Simulation summary

MS-B86bl run on tetragonal Ga5RuY in P4/mmm finished: average DOS within approximately ±0.4 eV of the Fermi level = 0.332 states/eV per atom
rSCAN run on CsAgF3 in I4/mcm finished: average DOS within approximately ±0.4 eV of the Fermi level = 0.258 states/eV per atom
OFR2 run on orthorhombic NbHf3C4 in Cmmm finished: average DOS within approximately ±0.4 eV of the Fermi level = 0.229 states/eV per atom
rMS-RPBEl run on L12 Cu3Pt finished: average DOS within approximately ±0.4 eV of the Fermi level = 0.513 states/eV per atom
HSE03 run on monoclinic Ta5Zr3C8 in Cm, neutral V_Ta (site 2 of 5), supercell of 48 atoms finished: average DOS within approximately ±0.4 eV of the Fermi level = 0.208 states/eV per atom
DFT-PBEsol run on trigonal Co3Si2 in P-3m1 finished: average DOS within approximately ±0.4 eV of the Fermi level = 0.499 states/eV per atom
DFT (LDA) run on ZrPt6Ag in P4/mmm finished: average DOS within approximately ±0.4 eV of the Fermi level = 0.784 states/eV per atom
DFT-HSE06 run on tetragonal Ni2FeMgC in P4/mmm finished: average DOS within approximately ±0.4 eV of the Fermi level = 0.173 states/eV per atom, spin polarization around the Fermi energy = -12.86 %, maximum site-projected spin moment = 2.772 μ_B
vdW-DF-cx run on Hf2Ti2Al3 in Cmmm, neutral Al-on-Hf antisite, 28-atom cell finished: average DOS within approximately ±0.4 eV of the Fermi level = 0.654 states/eV per atom
HSE12+SOC run on tetragonal TiScO in P4/nmm, W_Ti, site fraction 1/8 finished: average DOS within approximately ±0.4 eV of the Fermi level = 0.356 states/eV per atom
DFT-r2SCAN run on BaFeSi3 in I4mm finished: average DOS within approximately ±0.4 eV of the Fermi level = 0.788 states/eV per atom
DFT-r2SCAN run on orthorhombic Zn3AgBa2Sb4 in C222, Pb_Sb (site 1 of 3), site fraction 1/12 finished: average DOS within approximately ±0.4 eV of the Fermi level = 0.236 states/eV per atom
HISS run on AlTi2C MAX phase in P6_3/mmc, Pt_Al, site fraction 1/8 finished: average DOS within approximately ±0.4 eV of the Fermi level = 0.328 states/eV per atom
rVV10 run on orthorhombic VMo3Te8 in Pmm2, neutral native vanadium interstitial, supercell of 24 atoms finished: average DOS within approximately ±0.4 eV of the Fermi level = 0.345 states/eV per atom, spin polarization around the Fermi energy = -13.66 %, total spin magnetic moment of the cell = 0.791 μ_B, maximum site-projected spin moment = 0.508 μ_B
r2SCAN-L run on tetragonal ordered Ti0.5Zr1.5Pd in P4mm finished: average DOS within approximately ±0.4 eV of the Fermi level = 0.792 states/eV per atom
rev-vdW-DF2 run on tetragonal AlPd2Zr3 in P4/mmm, Ta_Zr (next to 4 Al, 4 Pd and 4 Zr), site fraction 1/12 finished: average DOS within approximately ±0.4 eV of the Fermi level = 0.872 states/eV per atom
DFT-PBEsol run on tetragonal NiCoCa2N2 in P4_2/mnm, C_N, site fraction 1/8 finished: average DOS within approximately ±0.4 eV of the Fermi level = 0.452 states/eV per atom, spin polarization around the Fermi energy = -2.72 %, total spin magnetic moment of the cell = 1.911 μ_B, maximum site-projected spin moment = 0.578 μ_B
DFT-HSE06 run on WP2 in C2/m, Cd substituting for W, 1 in 12 finished: average DOS within approximately ±0.4 eV of the Fermi level = 0.214 states/eV per atom
DFT-PBEsol run on monoclinic Hf5ScC6 in C2/m, Nb_Hf (site 1 of 3), site fraction 1/20 finished: average DOS within approximately ±0.4 eV of the Fermi level = 0.204 states/eV per atom
DFT-PBEsol run on UFe8Al4 in C2/m, neutral U on the Fe site (site 1 of 2), 26-atom cell (remark: doubtful) finished: average DOS within approximately ±0.4 eV of the Fermi level = 1.163 states/eV per atom, spin polarization around the Fermi energy = -27.28 %, total spin magnetic moment of the cell = 14.42 μ_B, maximum site-projected spin moment = 1.940 μ_B
MS-B86bl run on hexagonal ordered Nb2CSi0.5Sn0.5 in P-6m2, neutral Si_Sn, supercell of 32 atoms finished: average DOS within approximately ±0.4 eV of the Fermi level = 0.456 states/eV per atom
SOGGA run on Zr2IrNi3Si4 in P-4m2, neutral Ir vacancy, 40-atom cell finished: average DOS within approximately ±0.4 eV of the Fermi level = 0.404 states/eV per atom
DFT-r2SCAN run on monoclinic ScY2La3Te6 in C2/m finished: average DOS within approximately ±0.4 eV of the Fermi level = 0.665 states/eV per atom
DFT-PBEsol run on rhombohedral Hf7C3 in R-3m finished: average DOS within approximately ±0.4 eV of the Fermi level = 0.592 states/eV per atom